Calculated properties

Nb7B6S [P-1, no. 2], long dopant–dopant distance by r2SCAN+SOC (remark: doubtful: it includes the strain energy of another functional's geometry) -> defect pairing energy (negative when pairing is favourable) 0.132 eV
Hf2Zr2S5Se3 [Pm, no. 6], neutral Se vacancy (site 3 of 3), calculated in a cell of 24 atoms by rev-vdW-DF2 (remark: doubtful: the moment doesn't fit the electron count, so bands are partly filled on this k-mesh) -> total magnetization of the cell 1.544 μ_B, largest single-site spin moment (m_max) 0.256 μ_B
Mn2GaGe [I4mm, no. 107], (110) face, 3.8 Å thick film by HSE03 -> work function 4.5 eV
ScCoSn4 [Fmmm, no. 69], substitutional Zn on the Co site, 1 out of 4 by PBEsol (remark: doubtful) -> substitution energy E_sub 1.1 eV
Ba8Bi5Te [I-4, no. 82] by HISS -> density of electronic states g(E) within roughly 0.4 eV on either side of the Fermi level 0.612 states/eV per atom
TiVW4N6 [Pm, no. 6], substitutional C on the N site (site 4 of 6), 1 out of 12 by r2SCAN -> lattice parameter a 5.700 Å, b-axis length 2.797 Å, c-axis lattice parameter 7.532 Å, ⟨dNN⟩ (dopant site, 6-fold coordination) 2.161 Å, per-atom volume change ΔV/V0 0.287 %
MoFeRhNi [I-4m2, no. 119] by r2SCAN -> density of electronic states g(E) within roughly 0.4 eV on either side of the Fermi level 0.646 states/eV per atom, spin polarization around the Fermi energy -17.50 %, largest single-site spin moment (m_max) 2.873 μ_B
YSc2N3 [P4/nmm, no. 129], (001) face, 13.8 Å thick film by r2SCAN -> electron affinity 2.3 eV
CoCuSn2 [P-6m2, no. 187], neutral Sn vacancy (next to 6 Co), calculated in a cell of 32 atoms by r2SCAN -> average displacement of first-nearest-neighbor atoms away from the defect site -0.026 Å, maximum host-atom displacement 0.066 Å
ZrCuSn [P-6m2, no. 187], substitutional As on the Sn site, 1 out of 12 by r2SCAN -> lattice parameter a 4.376 Å, c-axis lattice parameter 6.758 Å, ⟨dNN⟩ (dopant site, 3-fold coordination) 2.501 Å, per-atom volume change ΔV/V0 -0.666 %
Sr7H12Br2 [P-6, no. 174], neutral Br vacancy (15-fold site), calculated in a cell of 63 atoms by r2SCAN -> total magnetization of the cell 1 μ_B, largest single-site spin moment (m_max) 0.014 μ_B
Y2PTe [R-3m] by r2SCAN -> density of electronic states g(E) within roughly 0.2 eV on either side of the Fermi level 0.369 states/eV per atom, avg. Fermi velocity vF 5.953 10⁵ m/s